Calculated properties

r²SCAN predicts that KLiTmF5 (potassium lithium thulium fluoride) (P21/c) has a single-crystal elastic constant C46 of 0.0 GPa.
r²SCAN predicts that HfTiCo2Sb2 (Pm) has a single-crystal elastic constant C44 of 76.1 GPa, a single-crystal elastic constant C55 of 76.7 GPa, a single-crystal elastic constant C66 of 105 GPa, a single-crystal elastic constant C15 of 0.3 GPa, a single-crystal elastic constant C25 of 0.0 GPa and a single-crystal elastic constant C35 of 0.0 GPa.